Simulation summary

AsCrSe (Pca2_1, orthorhombic), neutral Cr antisite on the Se site (Cr_Se), 24-atom supercell, referenced to the pure elements / MS0 (remark: doubtful: it includes the strain energy of another functional's geometry) / defect formation energy: 5.4 eV
CdMg3O7Zn3 (Cm, monoclinic), neutral missing Zn atom (v_Zn) (site 1 of 3), simulation box of 28 atoms / hybrid DFT (HSE06) / theoretical widest gap near the Fermi level: 1.247 eV / theoretical gap between filled and empty levels: 0.680 eV / net spin moment of the cell: 2 μB / largest spin moment on one atom: 0.537 μB
Al4CoIr2La (R-3m, rhombohedral), Ir-site Ru (Ru_Ir), site fraction 1/8 / DFT (r2SCAN) / lattice constant a: 4.170 Å / lattice constant c: 26.96 Å / mean distance from the doped site to its 7 nearest neighbours: 2.520 Å / change in volume per atom: -0.001 %
N3ScW (P2_1/m, monoclinic), (010) slab, 5.2 Å thick film / optB88-vdW / ionization energy: 4.3 eV